First-principles data

amorphous InGaZnO4 (cooled at 3 K/ps), In atom (bonded to 5 O at 2.06 to 2.45 Å), defect-free, quenched sample 4
functional: LAK on r²SCAN geometries
remark: such values missed their lab check, which had only other elements; a learned potential made the glass
quadrupole coupling constant C_Q of ¹¹⁵In: 291 MHz